formula, space group, method, result, experiment
SrAsH, No. 160, DFT-r2SCAN, density 4.05 g/cm³; energy above competing phases -14 meV/atom, -
K3B6O10Cl, No. 160, DFT-r2SCAN, density 2.42 g/cm³; energy above competing phases -13 meV/atom; cohesive energy 6.03 eV/atom, "density 2.428 g/cm³ (calculated from X-ray cell, X-ray diffraction)"